Simulation summary

Ti-N bond-breaking reaction in wet etching of an oxidized titanium nitride surface (modeled as the cluster TiF3-NHTi(OH)3) by aqueous OH⁻, 3 extra explicit H2O, [etchant] = 1 M, hydrolysis pathway by ωB97M-V/SMD//B3LYP-D4 (remark: this method missed its lab check; no saddle was found, so a constrained structure stands in for it; includes the metal's uptake of water; the metal may hold too few waters; forms with a further bridge, which can be much lower, were left out) -> transition-state electronic energy for Ti–N bond cleavage relative to separated reactants -213.1 kJ/mol